{"formula": "thermal Ir ALD on Ir(111) (IrCl₃/purge/AlH₃(N(CH₃)₃)/purge)", "case": "doses: 10 Pa for 2 s then 100 Pa for 10 s, with 5 s purges", "xc": "a mean-field microkinetic model on r2SCAN+rVV10//rev-vdW-DF2 (worse than guessing on published processes)", "remark": "this model missed its lab check; some by-products' volatility is assumed; self-limited growth, with solid C favoured", "net Ir growth per cycle at 200 °C [atoms/nm²]": 0.42}
{"formula": "IrCl₃/SiH₄ thermal ALD process for IrSi on Si-terminated IrSi(011) (b < a < c)", "case": "doses: 10 Pa for 2 s then 100 Pa for 10 s, with 5 s purges", "xc": "a mean-field microkinetic model on optB88-vdW//rev-vdW-DF2 (worse than guessing on published processes)", "remark": "this model missed its lab check; growth from the precursor alone may be false; some by-products' volatility is assumed; saturation is unsure, as dense layers rebuild the surface; self-limited growth, off the film's composition", "net Ir growth per cycle at 100 °C [atoms/nm²]": 1.2, "net Si growth per cycle at 100 °C [atoms/nm²]": 0.00}